{"compound": "Fe2Mg5Ca8Si16O48", "space_group": "C2", "method": "r2SCAN+U", "b-axis hole mass m_h,b [m_e]": 22}